First-principles data

Formula	Symmetry	System	Method	Calculated energy gap [eV]
Ni2CuAl3	P-3m1	on the lattice of Pd2CuAl3	PBEsol+DMFT	0.0